Computed values

gaseous NiS, name: nickel monosulfide / CCSD(T)//ωB97X-D3(BJ) (remark: not checked against measurements; spin-contaminated; not a one-electron transition, so may not be a spectrum's first strong band) / vertical electron affinity 1.68 eV
gaseous TiCl2I, name: dichloroiodotitanium / CCSD(T)//ωB97X-D3(BJ) (remark: not checked against measurements; probably a little low, as the bonds to iodine come out too short) / vertical electron affinity 1.80 eV / anion vertical detachment energy 2.56 eV
gaseous VCl3I, name: trichloroiodovanadium / PBE0-D3(BJ)//ωB97X-D3(BJ) (remark: not checked against measurements; probably a little low, as the bonds to iodine come out too short) / vertical electron affinity 3.53 eV / anion vertical detachment energy 4.28 eV
gaseous AuBr, name: gold monobromide / B2GP-PLYP-D3(BJ)//ωB97X-D3(BJ) (remark: not checked against measurements) / vertical electron affinity 2.00 eV / adiabatic electron affinity 2.12 eV / anion vertical detachment energy 2.32 eV
gaseous CuBr, name: copper monobromide / ωB97M-V//ωB97X-D3(BJ) (remark: not checked against measurements) / vertical electron affinity 1.25 eV / adiabatic electron affinity 1.31 eV / anion vertical detachment energy 1.44 eV
gaseous NI, name: nitrogen monoiodide / ωB97M-V//ωB97X-D3(BJ) (remark: not checked against measurements) / vertical electron affinity 1.05 eV / adiabatic electron affinity (the anion is in loosely held pieces) 1.50 eV
gaseous TiCl3(NH3), name: amminetrichlorotitanium / CCSD(T)//ωB97X-D3(BJ) (remark: not checked against measurements) / vertical electron affinity 0.78 eV / adiabatic electron affinity 1.32 eV / anion vertical detachment energy 1.92 eV
gaseous Si(O)HBr, name: bromohydridooxosilicon / CCSD(T)//ωB97X-D3(BJ) (remark: not checked against measurements) / vertical electron affinity 0.17 eV / adiabatic electron affinity 1.37 eV / anion vertical detachment energy 2.41 eV